Simulation summary

formula, system, method, remark, change in E_ads with respect to the pristine surface (positive = less strongly bound) [eV]
MoO2Br2 on B/Mo(110) at an B precoverage of 23.2 atoms/nm², cell cross-section 1.12 nm^2, r2SCAN+rVV10//rev-vdW-DF2, the same calculation in rev-vdW-DF2 missed its lab check on clean surfaces; it may split as it lands; it binds differently on the clean surface, 5.47
atomic H adsorbed on Rh(111) precovered with 10.2 H per nm², 1.57 nm² cell, r2SCAN+rVV10//rev-vdW-DF2, the same calculation in rev-vdW-DF2 missed its lab check on clean surfaces; the slab's lower magnetic state isn't used; the clean surface's cell may differ in width, 0.04
atomic H adsorbed on Ru(0001) precovered with 1.3 dmbd per nm², "1.59 nm² cell, dmbd: 2,3-dimethylbutadiene", RPBE//rev-vdW-DF2, the same calculation in rev-vdW-DF2 missed its lab check on clean surfaces; the clean surface's cell may differ in width, -0.01
NH2 on Ir(111) with 1.2 preadsorbed MeCp ligands per nm², cell cross-section 1.61 nm^2, r2SCAN+rVV10//rev-vdW-DF2, the same calculation in rev-vdW-DF2 missed its lab check on clean surfaces; the clean surface's cell may differ in width, 0.21